Y2O3(110) (Ia-3) grown on K3AuO(110) (Pm-3m)
functional: r2SCAN+rVV10
work per unit area to separate the interface into two free surfaces: 1.10 J/m²
shortest film–substrate distance: 2.17 Å
interface dipole: 2.59 eV

film of Sb(0001) on tetragonal zirconia-type ZrO2(001)
functional: r2SCAN+rVV10
remark: this method failed a lab check: a work of adhesion's change between two substrates
reversible work per unit area to separate the interface into two free surfaces: 0.37 J/m²
work of adhesion (lesser of the work of separation and twice the metal surface energy): 0.37 J/m²

P213 PdGa(100) on C2/m In2Si2O7(010)
functional: r2SCAN+rVV10
remark: this method failed a lab check: work of separation
work per unit area to separate the interface into two free surfaces: 1.55 J/m²

film of Au(111) on RuB2(110)
functional: r2SCAN+rVV10
reversible work per unit area to separate the interface into two free surfaces: 2.53 J/m²
contact angle: 0 °
interfacial distance: 2.10 Å

F-43m AlP(110) on I-42d ZnSiAs2(110)
functional: r2SCAN+rVV10
reversible work per unit area to separate the interface into two free surfaces: 2.00 J/m²
shortest cross-interface distance d_min: 2.29 Å
interface dipole: -0.11 eV

film of Sc(0001) on TiSi-terminated Ti5Si3(0001)
functional: r2SCAN+rVV10
reversible work per unit area to separate the interface into two free surfaces: 3.18 J/m²
work of adhesion (lesser of the work of separation and twice the metal surface energy): 3.00 J/m²
contact angle: 0 °
interfacial distance: 2.08 Å

SrMg2N2(0001) (P-3m1) grown on CdSe(110) (F-43m)
functional: r2SCAN+rVV10
work per unit area to separate the interface into two free surfaces: 0.67 J/m²
shortest film–substrate distance: 2.30 Å
interface dipole: -1.85 eV

V3Sn(110) (Pm-3n) grown on Fe(110) (Im-3m)
functional: r2SCAN+rVV10
work per unit area to separate the interface into two free surfaces: 5.58 J/m²
shortest film–substrate distance: 2.26 Å
ΔΦ (V3Sn relative to Fe): -1.19 eV

Cu2CdSiSe4(010) (Pmn21) grown on CdS(10-10) (P63mc)
functional: r2SCAN+rVV10
work per unit area to separate the interface into two free surfaces: 0.80 J/m²
shortest film–substrate distance: 2.25 Å
interface dipole: -0.39 eV

YF3(010) (Pnma) grown on BaBiO3(010) (C2/m)
functional: r2SCAN+rVV10
work per unit area to separate the interface into two free surfaces: 1.06 J/m²
shortest film–substrate distance: 2.20 Å
interface dipole: 1.14 eV

TaN(10-10) (P-6m2) grown on Ba2SnO4(001) (I4/mmm)
functional: r2SCAN+rVV10
remark: this method failed a lab check: work of separation
work per unit area to separate the interface into two free surfaces: 0.72 J/m²

TcCl3 homobilayer
functional: r2SCAN+rVV10
energy per unit area required to separate the layers: 0.234 J/m²
interlayer shear stiffness: 11.7 GPa/nm
interlayer distance between facing atomic planes: 2.739 Å

TaS2(0001) (P63/mmc) grown on ZrB2(10-11) (P6/mmm)
functional: r2SCAN+rVV10
work per unit area to separate the interface into two free surfaces: 1.82 J/m²
shortest film–substrate distance: 1.94 Å
ΔΦ (TaS2 relative to ZrB2): 2.04 eV

Ag3Sn(100) (Pmmn) grown on InSe(0001) (R3m)
functional: r2SCAN+rVV10
remark: this method failed a lab check: work of separation
work per unit area to separate the interface into two free surfaces: 0.39 J/m²

Zr5Te4(110) (I4/m) grown on KH(100) (Fm-3m)
functional: r2SCAN+rVV10
remark: this method failed a lab check: work of separation
work per unit area to separate the interface into two free surfaces: 0.67 J/m²

P63/mmc PtSb(10-10) on Pnma SrIn2O4(100)
functional: r2SCAN+rVV10
remark: this method failed a lab check: work of separation
work per unit area to separate the interface into two free surfaces: 1.13 J/m²

Cu3Al(100) (Pmmn) grown on Ta5N6(0001) (P63/mcm)
functional: r2SCAN+rVV10
work per unit area to separate the interface into two free surfaces: 2.65 J/m²
shortest film–substrate distance: 2.48 Å
ΔΦ (Cu3Al relative to Ta5N6): 0.96 eV

CuInS2(110) (I-42d) grown on LaOF(100) (P4/nmm)
functional: r2SCAN+rVV10
work per unit area to separate the interface into two free surfaces: 1.23 J/m²
shortest film–substrate distance: 2.04 Å
interface dipole: 2.48 eV

film of V(110) on RuO2(110)
functional: r2SCAN+rVV10
remark: this method failed its lab check
reversible work per unit area to separate the interface into two free surfaces: 5.69 J/m²
work of adhesion (lesser of the work of separation and twice the metal surface energy): 5.69 J/m²
contact angle: 19 °

TiC(100) (Fm-3m) grown on AlGaN2(010) (Pmc21) [wurtzite (10-10)]
functional: r2SCAN+rVV10
remark: this method failed a lab check: work of separation
work per unit area to separate the interface into two free surfaces: 1.45 J/m²

I4/mcm Fe2B(101) on R-3m Pt3Te4(0001)
functional: r2SCAN+rVV10
work per unit area to separate the interface into two free surfaces: 1.48 J/m²
shortest film–substrate distance: 2.50 Å
ΔΦ (Fe2B relative to Pt3Te4): -0.55 eV

film of Ta(110) on Sn-terminated Ti2SnC(0001)
functional: r2SCAN+rVV10
reversible work per unit area to separate the interface into two free surfaces: 3.76 J/m²
work of adhesion (lesser of the work of separation and twice the metal surface energy): 3.76 J/m²
contact angle: 72 °
interfacial distance: 2.36 Å

Ni2In3(0001) (P-3m1) grown on Sb2Te3(0001) (R-3m)
functional: r2SCAN+rVV10
remark: this method failed a lab check: work of separation
work per unit area to separate the interface into two free surfaces: 0.50 J/m²

P21 Te2O5(001) on C2/m MgV2O6(001)
functional: r2SCAN+rVV10
work per unit area to separate the interface into two free surfaces: 0.95 J/m²
shortest film–substrate distance: 1.79 Å